Calculated properties

compound, system, theory, remark, "shortest Al-Mo distance (adsorbate Al, surface Mo) [Å]", "shortest C-Mo distance (adsorbate C, surface Mo) [Å]", "shortest H-Mo distance (adsorbate H, surface Mo) [Å]", "shortest O-Mo distance (adsorbate O, surface Mo) [Å]", carbon–hydrogen bond length in the adsorbate [Å], longest carbon-carbon bond length in the adsorbate [Å]
AlH(acac) surface species on the (110) facet of Mo, acac: acetylacetonate, rev-vdW-DF2, "some starts fell apart, so it may be short-lived", 2.81, 2.26, 2.03, 2.14, 1.16, 1.51